DFT results

Na2GeBrCl3 (space group Amm2) was studied in DFT-PBEsol, where its V/N equals 25.8 Å³/atom.

KLi2BP2 (space group I4/mmm) was studied in PET-OMat-S (machine-learned potential), where its GH equals 10.44 GPa, its Hill Young's modulus EH equals 27.98 GPa, its elastic stiffness constant C11 equals 51.93 GPa, its elastic stiffness constant C12 equals 9.70 GPa, its elastic stiffness constant C13 equals 20.11 GPa and its elastic stiffness constant C33 equals 62.35 GPa.

Within DFT-PBEsol, KTlS (space group P3m1) is found to have a V/N of 31.0 Å³/atom.

Within DFT (r2SCAN), Ba2Ag5LaSe5S (space group Cm) (+0.5% (010) biaxial strain) is found to have a theoretical VBM–CBM gap of 1.51 eV.